crystal & case & method & remark & result \\
\hline
Si(110), with one H on each top Si atom & reaction Si-H* + GeCl4 → Si-Cl* + GeHCl3, 1.25 nm² cell, gas at 10 Pa & transition-state theory on HSE06-D3(BJ)//r2SCAN+rVV10 & r2SCAN+rVV10 missed its lab check on sticking probabilities & log10(net TOF / s⁻¹) at 150 °C, without competing reactions -16.2; log10(net TOF / s⁻¹) at 250 °C, without competing reactions -13.1; log10(net TOF / s⁻¹) at 350 °C, without competing reactions -10.9; log10(net TOF / s⁻¹) at 450 °C, without competing reactions -9.3 \\
clean ruthenium (0001) surface & reaction RuO4 → RuO3* + O* at a full inhibitor layer of butanethiol (bound by BuSH → C4H9S* + ½ H2; 5.7 per nm²), cell footprint 1.57 nm², gas pressure set to 10 Pa & transition-state theory on optB88-vdW//r2SCAN+rVV10 & not checked against measurements; each molecule is taken to wait as the bound ion; from a constrained structure, not a true saddle; the adsorbed precursor is ionized, so this holds only at about one per cell; the inhibitors move aside, over an unknown barrier; the rate leaves out the wait in a deeper state, so may be far too fast; the top may be a constrained point on the way into the layer; with estimated vibrations & Arrhenius activation energy of the reaction from the adsorbed state at 250 °C 1.39 eV \\
clean tungsten (110) surface & reaction [C4H9S]* + MoOCl4 → Cl* + [C4H9S]MoOCl3* at a full inhibitor layer of butanethiol (bound by BuSH → C4H9S* + ½ H2; 6.1 per nm²), in-plane cell area 1.48 nm² & optB88-vdW//r2SCAN+rVV10 & not checked against measurements; from a constrained structure, not a true saddle; the top may be a constrained point on the way into the layer & energy of the transition state with respect to the separated reactants 1.33 eV \\
TiN (100), bare & reaction [C2H4S2]H* + MoO2Cl2 → [C2H4S2]MoO2Cl* + HCl at a full inhibitor layer of 1,2-ethanedithiol (bound by ethanedithiol → C2H5S2* + ½ H2; 3.4 per nm²), cell footprint 1.78 nm², gas pressure set to 10 Pa & transition-state theory on r2SCAN+rVV10 & not checked against measurements; a higher saddle may lie on the way; an unconfirmed saddle; the reference layer relaxed to a lower form; with estimated vibrations & log10(net TOF / s⁻¹) at 250 °C, without competing reactions 1.3; log10(net TOF / s⁻¹) at 400 °C, without competing reactions 4.1; log10(net TOF / s⁻¹) at 550 °C, without competing reactions 4.1 \\
amorphous HfO2 with 6.7 OH per nm² & reaction O-[C3H9Si]* + HfI4 → O-HfI3* + [C3H9Si]I at a full inhibitor layer of (dimethylamino)trimethylsilane (bound by SiMe3(NMe2) + H* → SiC3H9* + C2H7N; 2.5 per nm²), less one molecule per cell,, 1.19 nm² cell, gas at 10 Pa & transition-state theory on optB88-vdW//r2SCAN+rVV10 & not checked against measurements; one patch of a glass that a learned potential made; with estimated vibrations & log10(net TOF / s⁻¹) at 150 °C, without competing reactions -2.6; log10(net TOF / s⁻¹) at 250 °C, without competing reactions -1.7; log10(net TOF / s⁻¹) at 350 °C, without competing reactions -1.7 \\
Cu2O(100) with 5.6 bridging OH per nm² (a model of copper's native oxide), carrying the product of CoCp(CO)2 → C7H4CoO2* + H* (by C-H scission) & reaction Co(CO)2(C5H4)* + H2 → Co(CO)(C5H4)(H2)* + CO (with the co-reactant's H-H bond parted), in-plane cell area 1.43 nm² & optB88-vdW//r2SCAN+rVV10 & not checked against measurements; a higher saddle may lie on the way; a spin crossing wasn't calculated; an approximate top, which may be no true saddle; its electronic state is in doubt; the precursor's own reaction is doubtful & barrier height measured from the adsorbed state 2.16 eV; energy of the transition state with respect to the separated reactants 2.04 eV \\
clean copper (111) surface & bis(ethylcyclopentadienyl)ruthenium adsorbed on a full inhibitor layer of butyltrihydroxysilane (bound by Si(nBu)(OH)3 → SiC4H11O3* + ½ H2; 5.4 per nm²), cell footprint 1.48 nm², gas pressure set to 10 Pa & transition-state theory on optB88-vdW//r2SCAN+rVV10 & not checked against measurements; the reference layer relaxed to a lower form; with estimated vibrations & log10 of the equilibrium site occupancy (fraction of sites) by the intact molecule at 250 °C, neglecting reactions -8.5 \\
bare C54 TiSi2(001) surface & reaction C4H7O* + H2O → butanal + OH* at a full inhibitor layer of butanal (bound by butanal → C4H7O* + H*; 3.8 per nm²), cell footprint 1.57 nm², gas pressure set to 10 Pa & transition-state theory on optB88-vdW//r2SCAN+rVV10 & r2SCAN+rVV10 missed its lab check on layers' densities and losses; the slab has a lower form & −kB d ln k_des/d(1/T) of the gaseous product at 250 °C 1.35 eV; common logarithm of k_des in s⁻¹ for the volatile product at 250 °C 4.6 \\
bare NiAl(110) & reaction [C6H6N]* + HfCl4 → Cl* + [C6H6N]HfCl3 at a full inhibitor layer of aniline (bound by aniline → C6H6N* + ½ H2; 4.3 per nm²), less one molecule per cell,, 0.92 nm² cell, gas at 10 Pa & transition-state theory on r2SCAN+rVV10 & not checked against measurements; from a constrained structure, not a true saddle; with estimated vibrations & log10(net TOF / s⁻¹) at 150 °C, without competing reactions 0.7; log10(net TOF / s⁻¹) at 250 °C, without competing reactions 0.5; log10(net TOF / s⁻¹) at 350 °C, without competing reactions 0.4 \\
amorphous Al2O3 with 7.2 OH per nm² & reaction C4H7O2* + H2 → nPrCOOH + H* at a full inhibitor layer of butanoic acid (bound by nPrCOOH + OH* → C4H7O2* + H2O; 4.5 per nm²), 1.11 nm² cell, gas at 10 Pa & transition-state theory on ωB97M-V//r2SCAN+rVV10 & r2SCAN+rVV10 missed its lab check on layers' densities and losses; a higher saddle may lie on the way; one patch of a glass that a learned potential made; the loss may only thin the layer; the reference surface relaxed to a lower form; the slab has a lower form & log10(net TOF / s⁻¹) at 150 °C, without competing reactions -21.5; log10(net TOF / s⁻¹) at 250 °C, without competing reactions -16.8; log10(net TOF / s⁻¹) at 350 °C, without competing reactions -13.7; log10(net TOF / s⁻¹) at 450 °C, without competing reactions -11.4 \\
amorphous MoO3, OH coverage 4.1 nm⁻² (native MoOx model) & reaction O-H* + Mo(MeCp)(CO)2(NO) → O-Mo(CO)2(NO)* + MeCpH (Mo(MeCp)(CO)2(NO) = dicarbonyl(methylcyclopentadienyl)(nitrosyl)molybdenum), cell footprint 1.46 nm², gas pressure set to 10 Pa & transition-state theory on optB88-vdW//r2SCAN+rVV10 & r2SCAN+rVV10 missed its lab check on sticking probabilities; a higher saddle may lie on the way; a lower path may exist; a spin crossing wasn't calculated; a structure isn't fully relaxed; one patch of a glass that a learned potential made; with estimated vibrations & log10(net TOF / s⁻¹) at 150 °C, without competing reactions -3.3; log10(net TOF / s⁻¹) at 250 °C, without competing reactions -3.0; log10(net TOF / s⁻¹) at 350 °C, without competing reactions -2.9; log10(net TOF / s⁻¹) at 450 °C, without competing reactions -2.8 \\
bare Mo(110) & MoCl5 adsorbed on a full inhibitor layer of butyltrihydroxysilane (bound by Si(nBu)(OH)3 → SiC4H11O3* + ½ H2; 5.2 per nm²), 1.54 nm² cell & r2SCAN+rVV10 & the adsorbed precursor is ionized, so this holds only at about one per cell; the reference layer relaxed to a lower form & shortest distance from the molecule's Cl to an inhibitor's H 2.50 Å; height of the precursor Mo atom above the topmost heavy atom of the undisturbed layer 1.7 Å; sum of the Bader net atomic charges over the adsorbed molecule -0.73 e \\